Cs1 Pd1 Rb1 Se2 (space group Imm2, orthorhombic) | DFT (PBEsol) (remark: without LO-TO splitting) | maximum zone-center phonon frequency (no LO-TO splitting) 234 cm^-1
TiIrZnGa (space group F-43m) | MACE-MPA-0 (machine-learned potential) | formation energy per atom -0.5 eV per atom
Mo3 S2 Se3 Te1 (space group Cm, monoclinic) | r2SCAN+D3(BJ) | lattice constant a 17.08 Å | lattice constant b 3.297 Å | lattice parameter c 6.787 Å | D_calc 6.478 g/cm^3 | nearest-neighbor distance averaged over all atoms 2.478 Å | lattice parameter β (conventional cell) 106.1 deg
Ag1 Pd1 Y2 (space group Fm-3m, cubic), lead-for-silver substitution, 12.5% Pb-doped | r2SCAN+rVV10 | N(E) within ~0.4 eV of EF 0.611 states/eV per atom
(11-20)-oriented Al2 Cu4 Ni1 surface (space group R3m, rhombohedral), film 6.6 angstroms in thickness | EV93 | work function Φ 3.9 eV
Ta5C2N3 (space group Cm) | DFT (r2SCAN) | N(E) within ~0.4 eV of EF 0.450 states/eV per atom
B4 Co4 Fe3 Ni1 (space group Cmm2, orthorhombic), neutral nickel on the cobalt site (next to 4 B, 3 Co, 5 Fe and 3 Ni), calculated in a cell of 36 atoms | hybrid DFT (HSE06) | N(E) within ~0.4 eV of EF 0.226 states/eV per atom | spin polarisation of the electronic states near the Fermi level 1.50 % | net magnetic moment of the simulation cell (spin only) 42.53 μB | highest spin moment of any atom 2.966 μB
Pt2Ge (space group I4/mmm) | HSE03 | N(E) within ~0.4 eV of EF 0.240 states/eV per atom
(100)-oriented Al1 Ir1 O4 surface (space group Cmmm, orthorhombic), film 12.4 angstroms in thickness | DFT (PBEsol) | work function Φ 7.2 eV
SnSbTe3 (space group P21/m) | r2SCAN+SOC | N(E) within ~0.2 eV of EF 0.456 states/eV per atom
Au2 In1 Zn2 (space group I4/mmm, tetragonal), neutral zinc on the indium site, calculated in a cell of 25 atoms | DFT (r2SCAN) | average outward movement of the atoms coordinating the defect site -0.130 Å | displacement d_max of the most displaced host atom 0.145 Å
Ti5CrN6 (space group C2/m) | DFT (PBEsol) (remark: not the ground state) | lowest q = 0 optical phonon frequency ν_opt (minus sign if imaginary) 155.9 cm^-1